According to hybrid DFT (HSE06), Al3Ga3N5P (space group No. 1) has a mean bond length at the Ga site for 3-fold coordination of 1.991 Å.